Relaxed structures from a DFT study of the reaction GeH4(g) → GeH3* + H* (dissociative adsorption) at two neighbouring atoms of a step's edge (bare C and bare C) on otherwise H-covered 4H-SiC(0001) with bilayer steps

They can include metastable forms and reference structures, such as a clean host or a free molecule. Learned potentials proposed many of the starting structures, and made any amorphous part.

A slab (C80GeH66Si80, net moment 2 μB), relaxed in r2SCAN+rVV10 with the first 96 atoms held:
227
Lattice="12.2996 0 0 0 21.3035 0 0 0 22.5" pbc="T T F"
H 0 1.775 6
H 3.075 1.775 6
H 6.15 1.775 6
H 9.225 1.775 6
H 1.537 4.438 6
H 4.612 4.438 6
H 7.687 4.438 6
H 10.762 4.438 6
H 0 7.101 6
H 3.075 7.101 6
H 6.15 7.101 6
H 9.225 7.101 6
H 1.537 9.764 6
H 4.612 9.764 6
H 7.687 9.764 6
H 10.762 9.764 6
H 0 12.427 6
H 3.075 12.427 6
H 6.15 12.427 6
H 9.225 12.427 6
H 1.537 15.09 6
H 4.612 15.09 6
H 7.687 15.09 6
H 10.762 15.09 6
H 0 17.753 6
H 3.075 17.753 6
H 6.15 17.753 6
H 9.225 17.753 6
H 1.537 20.416 6
H 4.612 20.416 6
H 7.687 20.416 6
H 10.762 20.416 6
C 0 1.775 7.08
C 3.075 1.775 7.08
C 6.15 1.775 7.08
C 9.225 1.775 7.08
C 1.537 4.438 7.08
C 4.612 4.438 7.08
C 7.687 4.438 7.08
C 10.762 4.438 7.08
C 0 7.101 7.08
C 3.075 7.101 7.08
C 6.15 7.101 7.08
C 9.225 7.101 7.08
C 1.537 9.764 7.08
C 4.612 9.764 7.08
C 7.687 9.764 7.08
C 10.762 9.764 7.08
C 0 12.427 7.08
C 3.075 12.427 7.08
C 6.15 12.427 7.08
C 9.225 12.427 7.08
C 1.537 15.09 7.08
C 4.612 15.09 7.08
C 7.687 15.09 7.08
C 10.762 15.09 7.08
C 0 17.753 7.08
C 3.075 17.753 7.08
C 6.15 17.753 7.08
C 9.225 17.753 7.08
C 1.537 20.416 7.08
C 4.612 20.416 7.08
C 7.687 20.416 7.08
C 10.762 20.416 7.08
Si 0 0 7.707
Si 3.075 0 7.707
Si 6.15 0 7.707
Si 9.225 0 7.707
Si 1.537 2.663 7.707
Si 4.612 2.663 7.707
Si 7.687 2.663 7.707
Si 10.762 2.663 7.707
Si 0 5.326 7.707
Si 3.075 5.326 7.707
Si 6.15 5.326 7.707
Si 9.225 5.326 7.707
Si 1.537 7.989 7.707
Si 4.612 7.989 7.707
Si 7.687 7.989 7.707
Si 10.762 7.989 7.707
Si 0 10.652 7.707
Si 3.075 10.652 7.707
Si 6.15 10.652 7.707
Si 9.225 10.652 7.707
Si 1.537 13.315 7.707
Si 4.612 13.315 7.707
Si 7.687 13.315 7.707
Si 10.762 13.315 7.707
Si 0 15.978 7.707
Si 3.075 15.978 7.707
Si 6.15 15.978 7.707
Si 9.225 15.978 7.707
Si 1.537 18.641 7.707
Si 4.612 18.641 7.707
Si 7.687 18.641 7.707
Si 10.762 18.641 7.707
C 0 0.006 9.546
C 3.075 0.007 9.546
C 6.15 0.007 9.546
C 9.225 0.007 9.546
C 1.537 2.65 9.578
C 10.762 2.65 9.578
C 4.612 2.651 9.579
C 7.687 2.651 9.579
C 0 5.298 9.601
C 3.074 5.298 9.603
C 6.15 5.298 9.604
C 9.225 5.298 9.603
C 1.538 7.969 9.604
C 4.612 7.963 9.599
C 7.687 7.963 9.599
C 10.762 7.97 9.604
C 0 10.645 9.609
C 3.073 10.646 9.606
C 6.15 10.647 9.603
C 9.226 10.646 9.606
C 1.539 13.32 9.597
C 4.613 13.32 9.596
C 7.687 13.32 9.596
C 10.761 13.32 9.597
C 0 15.994 9.6
C 3.075 15.994 9.6
C 6.15 15.994 9.6
C 9.225 15.994 9.6
C 1.538 18.677 9.649
C 4.613 18.677 9.65
C 7.687 18.677 9.65
C 10.762 18.677 9.649
Si 0 1.756 10.172
Si 3.075 1.757 10.172
Si 6.15 1.758 10.172
Si 9.225 1.757 10.172
Si 1.537 4.401 10.231
Si 4.612 4.402 10.232
Si 7.688 4.402 10.232
Si 10.762 4.401 10.231
Si 0 7.067 10.235
Si 3.074 7.068 10.238
Si 6.15 7.068 10.241
Si 9.226 7.068 10.238
Si 1.537 9.746 10.245
Si 10.762 9.746 10.245
Si 4.612 9.754 10.231
Si 7.687 9.754 10.231
Si 0 12.43 10.207
Si 3.077 12.428 10.212
Si 6.15 12.427 10.211
Si 9.223 12.428 10.212
Si 1.538 15.1 10.214
Si 4.613 15.1 10.215
Si 7.687 15.1 10.215
Si 10.762 15.1 10.214
Si 0 17.771 10.245
Si 3.075 17.771 10.245
Si 6.15 17.771 10.245
Si 9.225 17.771 10.245
Si 1.538 20.496 10.257
Si 4.613 20.497 10.257
Si 7.687 20.497 10.257
Si 10.762 20.496 10.257
H 3.082 12.45 11.704
H 6.152 12.44 11.7
H 0 12.463 11.699
H 9.217 12.45 11.704
H 1.538 15.094 11.705
H 4.613 15.093 11.706
H 7.686 15.092 11.706
H 10.762 15.094 11.705
H 0 17.736 11.736
H 3.075 17.736 11.736
H 6.15 17.735 11.736
H 9.225 17.736 11.736
C 0 1.586 12.048
C 3.075 1.587 12.048
C 6.15 1.589 12.048
C 9.225 1.588 12.048
C 1.536 4.292 12.118
C 4.611 4.294 12.12
C 7.689 4.295 12.12
C 10.764 4.292 12.118
C 0 6.993 12.122
C 3.067 6.989 12.128
C 6.15 6.984 12.133
C 9.232 6.99 12.128
C 4.608 9.503 12.061
C 7.692 9.506 12.061
C 1.532 9.643 12.121
C 10.767 9.643 12.121
Si 1.538 0.518 12.347
Si 4.613 0.52 12.347
Si 7.687 0.52 12.347
Si 10.762 0.518 12.347
H 1.527 10.658 12.543
H 10.772 10.658 12.543
Si 0 3.36 12.72
Si 3.074 3.362 12.72
Si 6.15 3.365 12.721
Si 9.226 3.363 12.72
Si 1.531 6.082 12.739
Si 4.606 6.085 12.743
Si 7.693 6.086 12.743
Si 10.768 6.082 12.739
Si 0 8.771 12.752
Si 3.061 8.781 12.761
Si 6.151 8.791 12.771
Si 9.237 8.781 12.761
H 1.538 21.201 13.698
H 4.613 21.203 13.698
H 7.687 21.203 13.698
H 10.762 21.201 13.698
H 5.037 11.614 14.041
H 7.513 11.648 14.14
H 0 3.348 14.21
H 3.073 3.35 14.211
H 9.226 3.35 14.211
H 6.15 3.352 14.211
H 1.528 6.088 14.23
H 4.604 6.09 14.234
H 7.696 6.09 14.234
H 10.772 6.088 14.23
H 0 8.771 14.242
H 3.078 8.79 14.251
H 6.15 8.799 14.259
H 9.221 8.789 14.251
H 6.235 13.773 14.306
Ge 6.242 12.297 14.674
H 6.184 12.137 16.186

A slab (C80GeH66Si80), relaxed in r2SCAN+rVV10 with the first 96 atoms held:
227
Lattice="12.2996 0 0 0 21.3035 0 0 0 22.5" pbc="T T F"
H 0 1.775 6
H 3.075 1.775 6
H 6.15 1.775 6
H 9.225 1.775 6
H 1.537 4.438 6
H 4.612 4.438 6
H 7.687 4.438 6
H 10.762 4.438 6
H 0 7.101 6
H 3.075 7.101 6
H 6.15 7.101 6
H 9.225 7.101 6
H 1.537 9.764 6
H 4.612 9.764 6
H 7.687 9.764 6
H 10.762 9.764 6
H 0 12.427 6
H 3.075 12.427 6
H 6.15 12.427 6
H 9.225 12.427 6
H 1.537 15.09 6
H 4.612 15.09 6
H 7.687 15.09 6
H 10.762 15.09 6
H 0 17.753 6
H 3.075 17.753 6
H 6.15 17.753 6
H 9.225 17.753 6
H 1.537 20.416 6
H 4.612 20.416 6
H 7.687 20.416 6
H 10.762 20.416 6
C 0 1.775 7.08
C 3.075 1.775 7.08
C 6.15 1.775 7.08
C 9.225 1.775 7.08
C 1.537 4.438 7.08
C 4.612 4.438 7.08
C 7.687 4.438 7.08
C 10.762 4.438 7.08
C 0 7.101 7.08
C 3.075 7.101 7.08
C 6.15 7.101 7.08
C 9.225 7.101 7.08
C 1.537 9.764 7.08
C 4.612 9.764 7.08
C 7.687 9.764 7.08
C 10.762 9.764 7.08
C 0 12.427 7.08
C 3.075 12.427 7.08
C 6.15 12.427 7.08
C 9.225 12.427 7.08
C 1.537 15.09 7.08
C 4.612 15.09 7.08
C 7.687 15.09 7.08
C 10.762 15.09 7.08
C 0 17.753 7.08
C 3.075 17.753 7.08
C 6.15 17.753 7.08
C 9.225 17.753 7.08
C 1.537 20.416 7.08
C 4.612 20.416 7.08
C 7.687 20.416 7.08
C 10.762 20.416 7.08
Si 0 0 7.707
Si 3.075 0 7.707
Si 6.15 0 7.707
Si 9.225 0 7.707
Si 1.537 2.663 7.707
Si 4.612 2.663 7.707
Si 7.687 2.663 7.707
Si 10.762 2.663 7.707
Si 0 5.326 7.707
Si 3.075 5.326 7.707
Si 6.15 5.326 7.707
Si 9.225 5.326 7.707
Si 1.537 7.989 7.707
Si 4.612 7.989 7.707
Si 7.687 7.989 7.707
Si 10.762 7.989 7.707
Si 0 10.652 7.707
Si 3.075 10.652 7.707
Si 6.15 10.652 7.707
Si 9.225 10.652 7.707
Si 1.537 13.315 7.707
Si 4.612 13.315 7.707
Si 7.687 13.315 7.707
Si 10.762 13.315 7.707
Si 0 15.978 7.707
Si 3.075 15.978 7.707
Si 6.15 15.978 7.707
Si 9.225 15.978 7.707
Si 1.537 18.641 7.707
Si 4.612 18.641 7.707
Si 7.687 18.641 7.707
Si 10.762 18.641 7.707
C 0.001 0.006 9.546
C 3.075 0.005 9.546
C 6.15 0.005 9.546
C 9.225 0.005 9.546
C 1.538 2.649 9.578
C 4.613 2.647 9.578
C 7.687 2.648 9.578
C 10.763 2.648 9.578
C 0.001 5.296 9.601
C 3.077 5.297 9.598
C 6.149 5.297 9.598
C 9.225 5.296 9.601
C 1.538 7.967 9.602
C 4.613 7.989 9.621
C 7.688 7.966 9.601
C 10.763 7.967 9.603
C 0.002 10.643 9.611
C 3.074 10.646 9.615
C 6.152 10.646 9.615
C 9.225 10.643 9.61
C 1.526 13.328 9.578
C 4.611 13.316 9.608
C 7.696 13.326 9.582
C 10.761 13.32 9.595
C 3.075 15.993 9.6
C 6.149 15.993 9.6
C 9.225 15.996 9.6
C 12.298 15.996 9.6
C 1.538 18.676 9.649
C 4.612 18.675 9.649
C 7.687 18.676 9.649
C 10.762 18.677 9.649
Si 0.001 1.755 10.172
Si 3.075 1.755 10.172
Si 6.15 1.755 10.172
Si 9.225 1.755 10.172
Si 1.539 4.4 10.228
Si 4.613 4.399 10.227
Si 7.687 4.4 10.228
Si 10.763 4.399 10.23
Si 0.001 7.065 10.234
Si 3.078 7.067 10.23
Si 6.149 7.066 10.23
Si 9.225 7.064 10.233
Si 1.539 9.742 10.248
Si 7.688 9.74 10.246
Si 10.763 9.743 10.245
Si -0.001 12.43 10.203
Si 3.05 12.433 10.192
Si 6.169 12.432 10.195
Si 9.224 12.429 10.204
Si 1.535 15.1 10.21
Si 4.612 15.1 10.218
Si 7.689 15.101 10.211
Si 10.762 15.101 10.214
Si -0.001 17.772 10.245
Si 3.075 17.771 10.245
Si 6.15 17.771 10.245
Si 9.225 17.772 10.245
Si 4.614 9.778 10.297
Si 1.538 20.495 10.257
Si 4.612 20.495 10.257
Si 7.687 20.495 10.257
Si 10.762 20.496 10.257
H 0.01 12.469 11.695
H 2.936 12.479 11.666
H 6.265 12.475 11.674
H 9.215 12.467 11.696
H 1.537 15.081 11.7
H 4.612 15.1 11.709
H 7.687 15.083 11.701
H 10.762 15.093 11.704
H 0 17.736 11.737
H 3.075 17.735 11.736
H 6.15 17.735 11.736
H 9.224 17.737 11.736
C 0.001 1.585 12.048
C 3.075 1.584 12.047
C 6.15 1.584 12.048
C 9.225 1.585 12.048
C 1.538 4.29 12.115
C 4.613 4.287 12.114
C 7.688 4.289 12.115
C 10.763 4.29 12.117
C 0.001 6.988 12.121
C 3.077 6.979 12.108
C 6.151 6.977 12.109
C 9.227 6.986 12.121
C 1.545 9.624 12.125
C 7.687 9.62 12.121
C 10.764 9.632 12.12
C 4.617 9.687 12.209
Si 1.538 0.517 12.346
Si 4.613 0.517 12.347
Si 7.688 0.517 12.347
Si 10.763 0.517 12.346
H 7.687 10.633 12.546
H 10.763 10.646 12.546
H 1.547 10.638 12.55
Si 0.001 3.36 12.718
Si 3.075 3.36 12.718
Si 6.151 3.359 12.718
Si 9.226 3.36 12.718
Si 1.54 6.081 12.73
Si 4.613 6.077 12.727
Si 7.689 6.079 12.731
Si 10.764 6.081 12.734
Si 3.076 8.743 12.757
Si 6.156 8.74 12.755
Si 0.002 8.764 12.752
Si 9.228 8.762 12.751
H 4.502 12.637 12.962
Ge 4.672 11.234 13.497
H 1.537 21.199 13.697
H 4.613 21.199 13.698
H 7.688 21.199 13.698
H 10.763 21.198 13.697
H 0.002 3.349 14.209
H 3.076 3.349 14.208
H 6.15 3.349 14.208
H 9.224 3.349 14.209
H 1.546 6.092 14.222
H 4.613 6.094 14.218
H 7.684 6.09 14.222
H 10.764 6.089 14.226
H 3.048 8.668 14.243
H 6.176 8.678 14.244
H -0.001 8.768 14.243
H 9.228 8.767 14.241
H 6.018 11.177 14.221
H 3.565 10.982 14.522

A slab (C80GeH66Si80, net moment 2 μB), relaxed in r2SCAN+rVV10 with the first 96 atoms held:
227
Lattice="12.2996 0 0 0 21.3035 0 0 0 22.5" pbc="T T F"
H 0 1.775 6
H 3.075 1.775 6
H 6.15 1.775 6
H 9.225 1.775 6
H 1.537 4.438 6
H 4.612 4.438 6
H 7.687 4.438 6
H 10.762 4.438 6
H 0 7.101 6
H 3.075 7.101 6
H 6.15 7.101 6
H 9.225 7.101 6
H 1.537 9.764 6
H 4.612 9.764 6
H 7.687 9.764 6
H 10.762 9.764 6
H 0 12.427 6
H 3.075 12.427 6
H 6.15 12.427 6
H 9.225 12.427 6
H 1.537 15.09 6
H 4.612 15.09 6
H 7.687 15.09 6
H 10.762 15.09 6
H 0 17.753 6
H 3.075 17.753 6
H 6.15 17.753 6
H 9.225 17.753 6
H 1.537 20.416 6
H 4.612 20.416 6
H 7.687 20.416 6
H 10.762 20.416 6
C 0 1.775 7.08
C 3.075 1.775 7.08
C 6.15 1.775 7.08
C 9.225 1.775 7.08
C 1.537 4.438 7.08
C 4.612 4.438 7.08
C 7.687 4.438 7.08
C 10.762 4.438 7.08
C 0 7.101 7.08
C 3.075 7.101 7.08
C 6.15 7.101 7.08
C 9.225 7.101 7.08
C 1.537 9.764 7.08
C 4.612 9.764 7.08
C 7.687 9.764 7.08
C 10.762 9.764 7.08
C 0 12.427 7.08
C 3.075 12.427 7.08
C 6.15 12.427 7.08
C 9.225 12.427 7.08
C 1.537 15.09 7.08
C 4.612 15.09 7.08
C 7.687 15.09 7.08
C 10.762 15.09 7.08
C 0 17.753 7.08
C 3.075 17.753 7.08
C 6.15 17.753 7.08
C 9.225 17.753 7.08
C 1.537 20.416 7.08
C 4.612 20.416 7.08
C 7.687 20.416 7.08
C 10.762 20.416 7.08
Si 0 0 7.707
Si 3.075 0 7.707
Si 6.15 0 7.707
Si 9.225 0 7.707
Si 1.537 2.663 7.707
Si 4.612 2.663 7.707
Si 7.687 2.663 7.707
Si 10.762 2.663 7.707
Si 0 5.326 7.707
Si 3.075 5.326 7.707
Si 6.15 5.326 7.707
Si 9.225 5.326 7.707
Si 1.537 7.989 7.707
Si 4.612 7.989 7.707
Si 7.687 7.989 7.707
Si 10.762 7.989 7.707
Si 0 10.652 7.707
Si 3.075 10.652 7.707
Si 6.15 10.652 7.707
Si 9.225 10.652 7.707
Si 1.537 13.315 7.707
Si 4.612 13.315 7.707
Si 7.687 13.315 7.707
Si 10.762 13.315 7.707
Si 0 15.978 7.707
Si 3.075 15.978 7.707
Si 6.15 15.978 7.707
Si 9.225 15.978 7.707
Si 1.537 18.641 7.707
Si 4.612 18.641 7.707
Si 7.687 18.641 7.707
Si 10.762 18.641 7.707
C 0 0.006 9.546
C 3.075 0.007 9.546
C 6.15 0.007 9.546
C 9.225 0.007 9.546
C 1.537 2.65 9.578
C 10.762 2.65 9.578
C 4.612 2.651 9.579
C 7.687 2.651 9.579
C 0 5.298 9.602
C 3.074 5.298 9.603
C 6.15 5.298 9.604
C 9.225 5.298 9.603
C 1.538 7.969 9.604
C 4.612 7.963 9.599
C 7.687 7.963 9.599
C 10.762 7.97 9.604
C 0 10.645 9.609
C 3.073 10.646 9.606
C 6.15 10.647 9.603
C 9.226 10.646 9.606
C 1.539 13.32 9.597
C 4.613 13.32 9.596
C 7.687 13.32 9.596
C 10.761 13.32 9.596
C 0 15.994 9.6
C 3.075 15.994 9.6
C 6.15 15.994 9.6
C 9.225 15.994 9.6
C 1.538 18.677 9.649
C 4.613 18.677 9.65
C 7.687 18.677 9.65
C 10.762 18.677 9.649
Si 0 1.756 10.172
Si 3.075 1.757 10.172
Si 6.15 1.758 10.172
Si 9.225 1.757 10.172
Si 1.537 4.401 10.231
Si 4.612 4.402 10.232
Si 7.688 4.402 10.232
Si 10.762 4.401 10.231
Si 0 7.067 10.235
Si 3.074 7.068 10.238
Si 6.15 7.068 10.241
Si 9.226 7.068 10.238
Si 1.537 9.746 10.245
Si 10.762 9.746 10.245
Si 4.612 9.754 10.231
Si 7.687 9.754 10.231
Si 0 12.43 10.207
Si 3.077 12.428 10.212
Si 6.15 12.427 10.211
Si 9.223 12.428 10.212
Si 1.538 15.1 10.214
Si 4.613 15.1 10.215
Si 7.687 15.1 10.215
Si 10.762 15.1 10.214
Si 0 17.771 10.245
Si 3.075 17.771 10.245
Si 6.15 17.771 10.245
Si 9.225 17.771 10.245
Si 1.538 20.496 10.257
Si 4.613 20.497 10.257
Si 7.687 20.497 10.257
Si 10.762 20.496 10.257
H 3.082 12.449 11.704
H 6.151 12.439 11.7
H 0 12.463 11.699
H 9.218 12.45 11.703
H 1.538 15.094 11.705
H 4.614 15.093 11.706
H 7.687 15.092 11.705
H 10.762 15.094 11.705
H 0 17.736 11.736
H 3.075 17.736 11.736
H 6.15 17.735 11.736
H 9.225 17.736 11.736
C 0 1.586 12.048
C 3.075 1.587 12.048
C 6.15 1.589 12.048
C 9.225 1.588 12.048
C 1.536 4.292 12.118
C 4.611 4.294 12.12
C 7.689 4.295 12.12
C 10.764 4.292 12.118
C 0 6.993 12.122
C 3.067 6.989 12.128
C 6.15 6.984 12.133
C 9.232 6.989 12.128
C 4.608 9.503 12.061
C 7.692 9.506 12.061
C 1.532 9.643 12.121
C 10.767 9.644 12.121
Si 1.538 0.518 12.347
Si 4.613 0.52 12.347
Si 7.687 0.52 12.347
Si 10.762 0.518 12.347
H 1.527 10.658 12.542
H 10.771 10.658 12.543
Si 0 3.36 12.72
Si 3.074 3.362 12.72
Si 6.15 3.365 12.721
Si 9.226 3.363 12.72
Si 1.531 6.082 12.739
Si 4.606 6.085 12.743
Si 7.693 6.086 12.743
Si 10.768 6.082 12.739
Si 0 8.771 12.752
Si 3.061 8.781 12.762
Si 6.151 8.791 12.771
Si 9.237 8.781 12.761
H 1.538 21.201 13.698
H 4.613 21.203 13.698
H 7.687 21.203 13.698
H 10.762 21.201 13.698
H 5.139 11.631 14.094
H 7.617 11.642 14.101
H 0 3.348 14.21
H 3.073 3.35 14.211
H 9.226 3.35 14.211
H 6.15 3.352 14.211
H 1.528 6.088 14.23
H 4.603 6.09 14.234
H 7.696 6.09 14.234
H 10.772 6.088 14.23
H 0 8.771 14.242
H 3.078 8.79 14.251
H 6.151 8.798 14.259
H 9.221 8.789 14.251
H 6.367 13.784 14.271
Ge 6.373 12.316 14.668
H 6.37 12.187 16.184
